Calculated properties

Experimentally, SnI4 (Pa-3) has a cohesive energy of 1.91 eV per atom (heats of formation). Experimentally, SnI4 (cubic, Pa-3) has a density of 4.473 g/cm³ (273 K). Within r2SCAN+rVV10, SnI4 (space group P2/c) is found to have a calculated density of 5.18 g/cm³ and an E$_{coh}$ per atom of 2.18 eV/atom.
cubic perovskite KMgBr$_3$ was studied in HSE06, where its calculated direct gap E$_g$^dir equals 4.41 eV and its calculated density equals 3.34 g/cm³.
YbAsO$_4$ (space group Cmcm, no. 63) was studied in HSE06, where its calculated bandgap energy equals 4.35 eV.
Within r2SCAN, Ta5Os3C (space group P63/mcm) is found to have an average volume per atom of 15.4 Å3/atom.
Ag$_5$Pb$_2$O$_6$ (space group C2/m, no. 12) was studied in PBEsol, where its calculated density equals 8.62 g/cm³ and its electronic DOS g(E$_F$) equals 0.15 per eV per atom.
Within r2SCAN+rVV10, Yb$_2$InBr$_5$ (space group I4/mcm, no. 140) is found to have a formation energy per atom of -1.80 eV/atom.
TlAgTe (space group P6$_3$/mmc, no. 194) was studied in r2SCAN+rVV10, where its total magnetic moment per atom equals 0.00 μB/atom.
Within PBE, CuCr2O7 (space group C2/c) is found to have an average volume per atom of 16.5 Å3/atom.